crystal	symmetry	system	method	result	observed
weberite-type Ag$_2$F$_7$InMg	-	interchange of one In atom and one Mg atom, charge: 0	r2SCAN meta-GGA	energy to exchange two nearby atoms 0.41 eV	-
ZnO	F-43m	(100) surface, ending in half a plane of Zn over O, from the bulk band edges	r2SCAN meta-GGA	ionization energy 5.37 eV	ZnO (P63mc): ionisation energy 7.4 eV